* bare Ru(0001), dicobalt hexacarbonyl tert-butylacetylene adsorbed, 1.01 nm² cell: r2SCAN+rVV10 (remark: the adsorbed molecule has a nearly broken bond) shortest distance from the molecule's C to the surface's Ru 2.08 Å, shortest distance from the molecule's O to the surface's Ru 2.15 Å, elongation of the molecule's most stretched C-Co bond on adsorption 35 %, net Bader charge of the adsorbed molecule -2.35 e